DFT results

Formula & Space group & Functional & Computed band gap E$_g$ [eV] \\
\hline
tetragonal Pd$_4$Mg$_2$GeSi & P4/mmm & DFT-r2SCAN & 0.00 \\